Ba₂Mg₁₂Pt₇ [P6̄, no. 174] by r2SCAN meta-GGA => energy of formation -0.74 eV per atom
Mg₃Ag₂Al [P4/mmm, no. 123] by r2SCAN meta-GGA => shear modulus 23.5 GPa, Young's modulus 63.0 GPa, Poisson ratio 0.34, density 4.76 g/cm³, hydrostatic bulk modulus 64.7 GPa, universal anisotropy index 10
K₂NaScBr₆ [P2₁/c, no. 14] by r2SCAN+rVV10 shifted to the HSE06 gap => onset of direct absorption at 1 per μm 4.81 eV, calculated onset above band gap 0.03 eV, onset of direct absorption at 10 per μm 4.88 eV, direct absorption at 589 nm 0.00 per μm, efficiency of an ideal solar cell 0.5 μm thick by direct absorption 0.0 %
inverse spinel Mg₂SnO₄ [Imma, no. 74] by r2SCAN meta-GGA => distance to the next valence band 0.00 eV